Simulation summary

At the rev-vdW-DF2 level, Sr2TeI2 [P-3m1] shows a B_0 of 17 GPa.
According to GGA-PBEsol, IrRh6Zn [P4/mmm] has a B_0 of 275 GPa.
According to r²SCAN, pseudocubic cadmium indium selenide (using the MgIn2Se4 cell parameters) has a B_0 of 38 GPa.
According to AM05, NiAs-type niobium monosulfide has a B_0 of 205 GPa.
At the PET-OMat-S (machine-learned potential) level, KInS2 [Pna21] shows a B_0 of 21 GPa.
At the PET-MAD-S 1.6 (machine-learned potential) level, Rb2LiNF6 [Fm-3m] shows a B_0 of 52 GPa.
At the PET-OMat-S (machine-learned potential) level, HfPd4Zn [F-43m] shows a B_0 of 149 GPa.
According to GGA-PBEsol, Be2HgZn2Te5 [I-4m2] has a B_0 of 52 GPa.
At the MACE-MPA-0 (machine-learned potential) level, FePbSi [Ima2] (remark: not the ground state) shows a B_0 of 89 GPa.
At the PET-OMat-S (machine-learned potential) level, Co4Pd [I4/mmm] shows a B_0 of 161 GPa.
At the MACE-MPA-0 (machine-learned potential) level, ordered MgSe0.125Te0.875 [Fmm2] shows a B_0 of 38 GPa.
At the PET-OMat-S (machine-learned potential) level, NiLu2S4 [Fd-3m] (remark: not the ground state) shows a B_0 of 63 GPa.